First-principles data

Task: estimate the PBE0-D3(BJ) result for the gas-phase reaction AlMe2(OSiMe3) → AlMe2 + OSiMe3.
Answer: R(Al-O_LG) in the reactant, LG = leaving group 1.691 Å, Wiberg-Mayer bond order to the leaving group (total) 0.80, inverse compliance constant of the breaking bond 412 N/m, net Bader charge on the leaving group in the reactant -0.86 e and electronic dissociation energy to unrelaxed fragments 561 kJ mol⁻¹

Task: estimate the PBE0-D3(BJ) result for the gas-phase reaction AlCl2(OiPr) → AlCl2 + OiPr.
Answer: R(Al-O_LG) in the reactant, LG = leaving group 1.663 Å, Wiberg-Mayer bond order to the leaving group (total) 0.83, inverse compliance constant of the breaking bond 435 N/m, net Bader charge on the leaving group in the reactant -0.82 e and electronic dissociation energy to unrelaxed fragments 466 kJ mol⁻¹